DFT results

## Hf2Si2O5N2 in the amorphous state, one triplet O2 molecule, at one cell's lowest site, centred 2.44 Å from the nearest atom of the undisturbed glass, closest contact O to O 2.64 Å
PBE0-D3(BJ) on r2SCAN+rVV10 geometries results
remark: not checked against measurements; a learned potential made the glass; the search can miss sites where the gas takes an electron or reacts
solution energy (from the free gas, negative if bound): 0.20 eV

## bare 4H-SiC(11-20), Si atom (in Cl3Si; bonded to 3 Cl, and to C of the surface) of reacted SiCl4 (split into Cl3Si (on C and Si) and Cl (on Si)), coverage 0.93 per nm²
r2SCAN ΔSCF on r2SCAN+rVV10 geometries results
remark: not checked against measurements; other products may be lower
initial-state part of the Si 2p3/2 shift (relative to Si bonded to 4 Cl in gaseous SiCl4): 0.28 eV